{"compound": "a free-standing (001) film of 2 cation layers cut from polar orthorhombic (Pca21) HfO2", "system": "polar axis c, 1×2 cell, with 1 × (O²⁻ added on the positive face and O²⁻ taken off on the negative face) per 52 Å² cell, faces named by its polarization as cut", "method": "r2SCAN+rVV10", "remark": "not checked against measurements; the film left that phase as it relaxed, and what it became depends on the search", "surface excess stress per side of the slab, parallel to the 5.01 Å cell axis (negative if compressive) [N/m]": -0.55, "surface excess stress per side of the slab, at right angles to the 5.01 Å cell axis (negative if compressive) [N/m]": 0.90, "magnitude of the excess shear stress per face along the 5.01 Å cell edge [N/m]": 0.01}